Calculated properties

formula, symmetry, system, theory, remark, result
SrAg5Al7, #44, -, PBEsol, -, formation energy -0.2 eV per atom
Mg2Pt9Ni, P4/mmm, "neutral Pt vacancy (site 4 of 4), 48-atom cell", r2SCAN, -, DOS within ~0.4 eV of EF 0.812 states/eV per atom; spin polarization near EF -11.83 %; maximum local spin moment 1.071 Bohr magnetons
NbVMo2B4, Amm2, "Ga substituting for B (site 1 of 3), 1 in 12", PBEsol, doubtful: two programs disagree under PBEsol, substitution energy 3.0 eV
Pd8GaTe2(100) slab, #2, 8.1 Å film, r2SCAN, -, average nearest-neighbor distance 2.565 Å; height difference between the highest and lowest nuclei in the film 7.050 Å; shortest interatomic contact 2.452 Å
VPt4(110) slab, #87, 13.0 Å film, PET-OMAD-S (machine-learned potential), -, surface formation energy 2.4 J m-2
Pt12Ni3Cu, #123, "Ag substitutional on Pt (site 3 of 5), 4.17% Ag", r2SCAN, doubtful, net magnetic moment of the simulation cell (spin only) 8.123 Bohr magnetons
HfTa3C2, #194, -, HSE06, -, DOS within ~0.4 eV of EF 0.454 states/eV per atom
FeCoAl2, #141, "Ni substitutional on Fe, 25% Ni", PBEsol, -, length of lattice vector a 5.664 Å; c lattice constant 11.32 Å; avg. dopant–NN distance (8 neighbors) 2.477 Å; atomic volume change ΔΩ/Ω0 -0.049 %
HgZn5Se6, #1, "neutral Zn vacancy (site 1 of 5), 24-atom cell, from the pure elements", PBEsol, -, formation energy E_f 3.0 eV
NbFePd14, P4/mmm, "Co substituting for Pd (site 4 of 5), 1 in 28", r2SCAN, -, DOS within ~0.4 eV of EF 0.816 states/eV per atom; spin polarization near EF -16.08 %; net magnetic moment of the simulation cell (spin only) 11.56 Bohr magnetons; maximum local spin moment 3.571 Bohr magnetons
TiNbRu6, #123, "neutral antisite Ru on the Nb sublattice, 32-atom cell", r2SCAN, -, DOS within ~0.4 eV of EF 1.111 states/eV per atom
Na3BrI2, I4/mmm, "(110) surface, 15.7 Å film", HSE06, -, average nearest-neighbor distance 3.043 Å; height difference between the highest and lowest nuclei in the film 13.03 Å; shortest interatomic contact 2.929 Å
Nb2Mn3Ge, #194, -, PET-OMat-S (machine-learned potential), -, G_VRH 73.71 GPa; VRH Young's modulus 189.3 GPa; c11 231.2 GPa; c12 103.0 GPa; c13 88.27 GPa; c33 296.9 GPa
CdZn5Te6, #156, "neutral Zn vacancy (site 5 of 5), 36-atom cell, from the pure elements", r2SCAN, doubtful, formation energy E_f 2.6 eV
TiMo3S2Se6, Cm, "N substituting for S (next to 3 Mo), 1 in 4", r2SCAN+SOC, -, DOS within ~0.4 eV of EF 0.328 states/eV per atom
NaPdPS4, Fmmm, "neutral Pd interstitial, 28-atom cell, from the pure elements", MS2, doubtful: it includes the strain energy of another functional's geometry, formation energy E_f 1.7 eV